Computed values

Compound & Symmetry & System & Method & Result \\
\hline
LaSn2 & P-3m1, No. 164 & - & DFT (PBEsol) & ΔHf -0.6 eV/atom \\
Hf3RuN4 & Cmmm, No. 65 & - & MACE-MPA-0 (machine-learned potential) & GH 82.12 GPa; Young's modulus (Voigt–Reuss–Hill average) 217.0 GPa; Poisson's ratio (Hill) 0.321; polycrystalline longitudinal sound velocity 4.957 km s⁻¹; speed of sound (shear waves, polycrystal) 2.543 km s⁻¹; Debye characteristic temperature from elastic data 377.7 K \\
Ge2TiNbO6 & R3, No. 146 & - & rVV10 & lowest Γ-point phonon frequency excluding acoustic modes (imaginary reported as negative) 87.73 cm⁻¹ \\
HfZr3Cu2 & P4mm, No. 99 & using the HfZr3Au2 cell parameters & vdW-DF-cx & near-Fermi-level density of states (DOS, window half-width ≈ 0.2 eV) 0.659 states/eV per atom \\